compound	symmetry	system	theory	ρ$_{ph}$(77 K) from Ziman's formula (r2SCAN, with any SOC correction) [micro-ohm cm]
RhSn	P-62m, #189	spin-orbit: if heavy	the Boltzmann equation for a metal (r²SCAN, scaled by Ziman's formula, with PBEsol's spin-orbit correction)	1.14